Calculated properties

(101) surface of α-cristobalite SiO<sub>2</sub> with 4.9 Q³ silanols/nm², band of the umbrella of CH3 bonded to Si (3 modes per cell) at the reacting site before the step O-SiMe3* + MgCp2 → O-Mg(C5H5)* + Si(C5H5)Me3 (earlier: SiMe3(NMe2) binds at O-H and loses NMe2 as HNMe2), 1.6 nm² supercell by rev-vdW-DF2 (remark: such values missed their lab check in r2SCAN+rVV10) => ω<sub>harm</sub> (intensity-weighted mean) 1243 cm⁻¹
Cu [Fm-3m], cleavage through a sheet of Al on Cu sites in the (111) plane, 2.01 Al per nm² or 1 per 9 primitive cells of the plane, neutral cell, cut between atomic planes 2.06 Å apart by PBEsol on rescaled r2SCAN geometries (remark: not checked against measurements) => relaxed W<sub>sep</sub> (total for the two surfaces) 3.22 J/m^2
initially clean InP(110) with 6.1 adsorbed HCl molecules per nm², removal of one surface atom as InCl3(g), surface unit cell of 1.47 nm² by RPBE//r2SCAN+rVV10 (remark: not checked against measurements; a rebuilt layer, which a real surface needn't reach; an upper bound) => E<sub>removal</sub> (easiest site found, any ligands from the surface) 0.63 eV
clean (100) surface of germanium with p(2×2) ordering of buckled dimers, O atom (bonded to 2 Ge of the surface) of adsorbed atomic O, surface coverage 0.78 nm⁻² by r2SCAN ΔSCF on r2SCAN+rVV10 geometries (remark: a bond of the surface opens) => O 1s core ionization energy (relative to the vacuum level of the surface with no adsorbate, calibrated using one experimental peak) 534.75 eV
non-crystalline In-Ga oxide of metal composition In:Ga = 1:1, O atom (bonded to 1 In and 2 Ga at 1.87 to 2.25 Å), pristine structure from quench run 6 by LAK on r2SCAN geometries (remark: such values missed their lab check; a learned potential made the glass; the sign means little, as η is near 1) => ¹⁷O C_Q 3.23 MHz
monoclinic (P21/c) ZrO<sub>2</sub> with Sc on 6.25% of cation sites and H on 3.12% of anion sites, stress-free, Zr<sub>30</sub>Sc<sub>2</sub>O<sub>62</sub>H<sub>2</sub> SQS supercell, one configuration by LDA (remark: not checked against measurements) => average high-frequency dielectric constant ε<sub>∞</sub> 5.28
Ru(0001), with a quarter layer of O in hcp hollows (2×2), C atom (in C6H8Ru; bonded to 2 H and 2 C; one of 2 alike) of reacted (benzene)(1,3-cyclohexadiene)ruthenium (split into C6H8Ru (on O and Ru) and C6H6 (with no bond to the surface)), coverage 0.99 per nm² by r2SCAN ΔSCF on r2SCAN+rVV10 geometries (remark: its lab check passed, but had no case like this; other products may be lower) => C 1s binding energy (referenced to the Fermi level, calibrated to one measured line) 284.87 eV
freestanding ZrO<sub>2</sub> membrane with (110) faces and 6 cation layers, derived from the tetragonal P42/nmc polymorph, indexed with a = 3.6 Å, b = 3.6 Å, c = 5.2 Å, coverage of 1 HCl per 26 Å² on each surface by r2SCAN+rVV10 (remark: not checked against measurements; it may have no barrier to the lower form; only metastable) => magnitude of the cation off-centring relative to the anions, parallel to the surface, at the centre of the film 0.074 Å, size of the out-of-plane polar shift between the cation and anion sublattices in the middle of the film 0.007 Å
non-crystalline Ga-Zn oxide of metal composition Ga:Zn = 1:2, nearest metal to an H on metal at an O vacancy holding two H (charge +2) by HSE06 ΔSCF on r2SCAN geometries (remark: not checked against measurements; a learned potential made the glass) => 1σ spread of the Ga 2p core-level binding-energy shift over 4 sites where that atom is Ga 0.51 eV
adsorbed CCCC(CF<sub>2</sub>)O → adsorbed CCCC(CF)O + adsorbed F on θ-CuAl<sub>2</sub>(101) with Al/Cu termination by rev-vdW-DF2 (remark: not checked against measurements; the surface itself rearranges) => energy change of the surface reaction, each species adsorbed on its own -1.56 eV
monoclinic hafnium oxide [P2<sub>1</sub>/c, #14], pair made of lanthanum replacing hafnium and tin replacing hafnium, charge 0, spin 1/2, about C1 symmetry, nucleus: La with 7 O at 2.23 to 2.48 Å, part of the defect, 4.45 Å from the atom with the most spin by DD-PBE0 on HSE06 geometries (remark: the isotropic part lacks core polarization) => ¹³⁹La isotropic hyperfine coupling constant 87.4 MHz, anisotropic ¹³⁹La hyperfine coupling constant b (A∥ = a + 2b) 24.5 MHz
B-niobium pentoxide [C2/c, #15], nitrogen replacing oxygen, Wyckoff 8f, CN = 2 (Nb), ⟨d⟩ = 1.94 Å, best-case growth for this defect, μ − μ(element) = -1.03 eV for N and -3.19 eV for O by r2SCAN with HSE06 band edges (remark: an unsure finite-size correction; not checked against measurements) => defect formation energy at the valence band maximum (q = +7) -10.95 eV
a bilayer of PtSSe (S-Pt-Se from the bottom) on PtSe2 sliding from AbC AcB to AbC BaC stacking, sites lettered from the bottom, anions in capitals, strained to a common lattice by LDA (remark: not checked against measurements) => maximum interlayer shear stress for sliding out of AbC BaC stacking 874 MPa
CC(O)O* → CO<sub>2</sub>* + C* on Pt(111) by optB88-vdW//rev-vdW-DF2 (remark: the same calculation in rev-vdW-DF2 missed its lab check) => E<sub>TS</sub> − E<sub>IS</sub>, with the adsorbed reactant as initial state 0.43 eV
4H-silicon carbide [P6<sub>3</sub>mc, #186], niobium replacing silicon, 4H polytype, charge 0, spin 1/2, on the quasi-cubic site of Si, about C1 symmetry, nucleus: Si with 4 C at 1.86 to 1.90 Å, 3.22 Å from the atom with the most spin by HSE06 (remark: not fully relaxed) => ∫(ρ↑ − ρ↓) dV over the atom's Voronoi cell 0.013 electrons, net s-electron spin within the atom's projector augmented-wave sphere 0.004 electrons, local p-channel spin population (PAW-sphere projection) 0.004 electrons, d-orbital spin population in the atom's PAW sphere 0.001 electrons
beta-Ga2O3 [C2/m], Li on Ga's site, tetrahedral Ga site, charge -2 by HSE06 (partly with r2SCAN force constants) + T-matrix (remark: not checked against measurements; the defect's scattering is probably a little low; a charged defect's resonance can depend on the cell's size; the change in the bonds probably reaches beyond the atoms calculated) => first (lowest) phonon-scattering resonance frequency, from phase shifts, whether sharp or broad 5.8 THz
the aqueous cleavage of the Zn-S bond of Zn(OH)(H2O)2-SH (a cluster model of ZnS) by water, 3 further explicit waters, in pure water, hydrolysis by ωB97M-V/SMD//B3LYP-D4 (remark: this method missed its lab check; the metal has fewer neighbors than in many solids, so may react far more easily than its film; the metal may hold too few waters; ωB97M-V's barriers on metals are below measured ones) => in vacuo electronic energy contribution to the free energy of activation at 25 °C 72.4 kJ/mol, solvation part of ΔG<sub>act</sub> (continuum model, T = 25 °C) -7.8 kJ/mol, ΔZPE term of the free-energy barrier ΔG‡ at 25 °C -3.6 kJ/mol, thermal correction to ΔH‡ at 25 °C (ZPE not included) -1.6 kJ/mol, ΔG‡ − ΔH‡ at 25 °C (entropic term, −TΔS‡) 3.2 kJ/mol
gaseous GaH3(NH3), name: amminetrihydridogallium by G0W0@ωB97X-D3(BJ)//ωB97X-D3(BJ) => E<sub>B</sub> of occupied level 1 (numbered from the HOMO, degenerate levels grouped) 10.2 eV
amorphous ZnSnO3, reaction Zn-O + NH3 → Zn-NH2 + H-O of one molecule with one Zn-O bond, at one 2.1 Å bond picked as typical, with the attacked Zn bonded to 6 O, and the leaving O to 3 Zn and 1 Sn at angles of 89°, 107° and 148° to the bond, before the molecule comes by r2SCAN+rVV10 (remark: a learned potential made the glass) => atoms-in-molecules (AIM) charge on the Zn undergoing attack 1.35 e, partial charge (Bader) on the leaving O -1.26 e
wurtzite GaN [P63mc], B on Ga's site next to In on Ga's site, charge +1, C1 symmetry, local vibrational mode: the 2nd highest of 9 by r2SCAN => ¹¹B→¹⁰B isotope shift of the harmonic frequency for the defect's B atom 27.4 cm⁻¹
one additional N atom incorporated in an amorphous Ru<sub>80</sub>P<sub>20</sub> matrix, one supercell, top saddle on the easiest periodic (endless) path, surrounded by Ru at 1.87, 1.89, 1.95, 2.00 Å, no zero-point energy by r2SCAN (remark: not checked against measurements; for H in metallic glasses such barriers are mostly above the measured ones; a learned potential made the glass) => permeability activation energy E<sub>Φ</sub> per atom referenced to N<sub>2</sub>(g) 1.81 eV, activation energy for diffusion 1.46 eV
A-type lanthanum oxide, pair made of aluminum replacing lanthanum and germanium replacing lanthanum, charge 0, spin 1/2, about C1 symmetry, nucleus: La with 7 O at 2.38 to 2.80 Å, 5.42 Å from the atom with the most spin by DD-PBE0 on HSE06 geometries (remark: this charge is never the stable one; the isotropic part lacks core polarization) => ¹³⁹La isotropic hyperfine coupling constant 17.6 MHz, anisotropic ¹³⁹La hyperfine coupling constant b (A∥ = a + 2b) 2.46 MHz
reaction Al(acac)(CH3)* → Al(acac)* + CH3* on Al/Ru-terminated RuAl(110), acac: acetylacetonate by harmonic transition-state theory on optB88-vdW//rev-vdW-DF2 (remark: the same calculation in rev-vdW-DF2 missed its lab check on barriers) => lg(k<sub>fwd</sub>/s⁻¹) at 200 °C 9.5, lg(k<sub>fwd</sub>/s⁻¹) at 300 °C 10.5, lg(k<sub>fwd</sub>/s⁻¹) at 400 °C 11.2, log₁₀(k_−1/s⁻¹), reverse step, per site with θ = 1 for each reacting adsorbate, T = 300 °C 12.6
NH<sub>2</sub>/NH-terminated β-Si<sub>3</sub>N<sub>4</sub>(10-10) with 4.5 NH<sub>2</sub> nm⁻² and 4.5 NH nm⁻², surface N atom (bonded to 2 Si, and to O of the adsorbate; 2.5 Å below the adsorbate-free surface's top heavy atom) beside adsorbed atomic O, surface coverage 0.76 nm⁻² by r2SCAN ΔSCF on r2SCAN+rVV10 geometries (remark: its lab check passed, but had no case like this; at best metastable, as a reacted form is lower; a bond of the surface opens) => N 1s core ionization energy (relative to the vacuum level of the surface with no adsorbate, calibrated using one experimental peak) 402.85 eV, XPS chemical shift of N 1s from the substrate component 1.51 eV, initial-state contribution to the substrate-referenced nitrogen 1s binding-energy shift 1.36 eV, relaxation contribution to the N 1s chemical shift with respect to the substrate peak 0.15 eV
Ga adatom on clean anatase-TiO<sub>2</sub>(101), single-adatom limit by PBEsol (remark: the same calculation in r2SCAN+rVV10 missed its lab check on barriers) => hopping barrier along the easiest diffusion direction 0.400 eV
3C-SiC (F-43m) with Tl on 3.12% of the C sites (1.5×10²¹ cm⁻³), periodic array of neutral dopants, at the undoped r2SCAN lattice, no spin-orbit coupling by r2SCAN (remark: not checked against measurements) => calculated E − E<sub>VBM</sub> of the second-lowest majority-spin impurity band in the gap, band average 1.68 eV, calculated lower edge of the second-lowest majority-spin in-gap impurity band relative to the valence band maximum 1.54 eV, calculated top of the second-lowest majority-spin impurity band in the gap above the valence band edge 1.92 eV, fractional occupancy of the second-lowest impurity band in the band gap, majority spin 100 %, localisation on Tl of the next-to-lowest majority-spin impurity band in the gap 30 %, contribution of the neighbors of Tl to the second-lowest majority-spin impurity band in the gap 24 %
O dangling bond (backed by one Si) with added H near the interface of SiO2 on Si(110) (model 2), in the amorphous SiO<sub>2</sub>, 3.6 Å away from interface 2 by HSE06 (remark: one site in one model) => net spin polarization N↑ − N↓ in charge state 0 0.00 μB
aqueous Ti(OH)<sub>2</sub>F-OTi(OH)<sub>3</sub> + OH⁻ reaction (Ti–O cleavage, TiO<sub>2</sub> cluster model), 3 additional explicit water molecules, 1 M etchant, hydrolysis by ωB97M-V/C-PCM//B3LYP-D4 (remark: this method missed its lab check; includes the metal's uptake of water; the metal may hold too few waters; forms with a further bridge, which can be much lower, were left out) => Gibbs free energy of the reactant complex relative to the separated reactants at 25 °C -65.0 kJ/mol, ΔG‡ (Ti–O cleavage, 25 °C, vs. separated reactants) -34.7 kJ/mol
the reaction N2H4* → 2 NH2* on Rh(211) precovered with 2.8 CH2CHCH2 per nm², 1.07 nm² cell by rev-vdW-DF2 (remark: this method missed its lab check on clean surfaces' barriers) => E<sub>TS</sub> − E<sub>IS</sub>, with the adsorbed reactant as initial state 0.48 eV, E<sub>TS</sub> − E(separately adsorbed products) 2.10 eV, change in transition-state energy from the clean surface, with both energies relative to the gas 0.60 eV
Si<sub>3</sub>N<sub>4</sub>-covered Si(111), N atom (bonded to 1 H at 1.01 Å and 2 Si at 1.76 to 1.77 Å; 2.4 Å from the defect's centre; 1.2 Å into the amorphous Si3N4 from the interface) at an N vacancy (charge -1; 2.2 Å into the amorphous Si3N4 from the interface) in a stack by PBEsol ΔSCF on HSE06 geometries (remark: atoms' shifts narrowly missed their lab check; one small model of the interface) => N 1s chemical shift relative to the same atom in the absence of the defect -0.30 eV, initial-state term of ΔE<sub>B</sub>(N 1s) relative to the same atom in the defect-free model -0.11 eV, ΔE<sub>B</sub>^final(N 1s), screening term only, vs. the same atom without the defect -0.19 eV
adsorbed CH<sub>3</sub>N(CH<sub>3</sub>)CH<sub>2</sub>C(CH<sub>3</sub>)O on dmap-precovered (2.4 nm⁻²) Al/Ni-terminated NiAl(110), 1.64 nm² cell, dmap: 1-dimethylamino-2-propoxide by rev-vdW-DF2 (remark: the layer has a lower arrangement that the search missed) => longest C-C bond length in the adsorbate 1.52 Å, carbon–oxygen bond length in the adsorbate 1.22 Å, longest intra-adsorbate C-N bond length 1.46 Å
cobalt [Fm-3m, #225], under [111] uniaxial tensile stress by PBEsol => tensile modulus at low strain 413 GPa